{"compound": "bare Ru(0001)", "system": "C atom (bonded to 2 H and 2 C) of intact adsorbed 3-hexyne, coverage 0.99 per nm²", "method": "r2SCAN on r2SCAN+rVV10 geometries", "Bader charge of C (ground state) [e]": 0.08, "Bader charge of C (with the core hole, counting its charge) [e]": -1.04, "adsorbate's gain of Bader electrons with the core hole (which overstates the charge transfer)": 0.61}
{"compound": "hydroxylated α-cristobalite SiO₂(101) (single silanols, 4.9 OH/nm²)", "system": "C atom (in CH3Cl2HfO; bonded to 3 H and O) of the adsorbed product of the step O-HfCl3* + MeOH → O-HfCl2(OMe)* + HCl (earlier: HfCl4 binds at O-H and loses Cl as HCl), at a coverage of 0.61/nm²", "method": "r2SCAN on r2SCAN+rVV10 geometries", "remark": "the product may have lower forms", "Bader charge of C (ground state) [e]": 0.51, "Bader charge of C (with the core hole, counting its charge) [e]": -0.52, "adsorbate's gain of Bader electrons with the core hole (which overstates the charge transfer)": 0.09}
{"compound": "monoclinic HfO2", "space_group": "P21/c", "system": "C on O's site next to N on O's site, charge +3, on the O site with 3 Hf at 2.04 to 2.14 Å, atom: C with 1 N at 1.18 Å and 2 Hf at 2.41 to 2.47 Å, part of the defect", "method": "r2SCAN meta-GGA", "Bader charge of C (ground state) [e]": 0.71}
{"compound": "bare Cu(111)", "system": "C atom (bonded to 3 H and C) of intact adsorbed EtI, coverage 1.14 per nm²", "method": "r2SCAN on r2SCAN+rVV10 geometries", "Bader charge of C (ground state) [e]": -0.04, "Bader charge of C (with the core hole, counting its charge) [e]": -1.11, "adsorbate's gain of Bader electrons with the core hole (which overstates the charge transfer)": 0.56}
{"compound": "clean (110) surface of molybdenum", "system": "C atom (bonded to 3 H and N; one of 8 alike) of intact adsorbed Hf(NMe2)4, at a coverage of 0.89/nm²", "method": "r2SCAN on r2SCAN+rVV10 geometries", "Bader charge of C (ground state) [e]": 0.36, "range of the initial-state C 1s shifts over the like atoms (highest less lowest) [eV]": 0.51}
{"compound": "surface-hydroxylated (0001) α-Al₂O₃ (areal density of bridging OH = 15.3 nm⁻²)", "system": "C atom (in C6H17HfN2O; bonded to 3 H and C; one of 2 alike) of the adsorbed product of the step O-Hf(NEtMe)3* + H2O → O-Hf(NEtMe)2(OH)* + HNEtMe (earlier: Hf(NEtMe)4 binds at O-H and loses NEtMe as HNEtMe), at a coverage of 0.73/nm²", "method": "r2SCAN on r2SCAN+rVV10 geometries", "remark": "the product may have lower forms", "Bader charge of C (ground state) [e]": 0.01, "Bader charge of C (with the core hole, counting its charge) [e]": -1.10, "adsorbate's gain of Bader electrons with the core hole (which overstates the charge transfer)": 0.09, "range of the initial-state C 1s shifts over the like atoms (highest less lowest) [eV]": 0.06}
{"compound": "4H-CSi", "system": "Si-site Mo, 4H polytype, +2 charge state, Si site with 4 C neighbors at 1.89–1.90 Å", "method": "r2SCAN meta-GGA", "Bader charge of C (one atom 1.9 Å from the defect's centre) [e]": -2.17, "Bader charge of C (mean over 3 atoms 2.0 Å from the defect's centre) [e]": -2.21, "Bader charge of Si (mean over 11 atoms 3.1 Å from the defect's centre) [e]": 2.72}
{"compound": "bare Si(100), with buckled dimers (p(2×2))", "system": "C atom (bonded to O and Cr; one of 5 alike) of intact adsorbed Cr(CO)6, coverage 0.85 per nm²", "method": "r2SCAN on r2SCAN+rVV10 geometries", "remark": "less sure, as electrons probably drifted into a level that the hole pulls down", "Bader charge of C (with the core hole, counting its charge) [e]": 0.36, "adsorbate's gain of Bader electrons with the core hole (which overstates the charge transfer)": 0.26}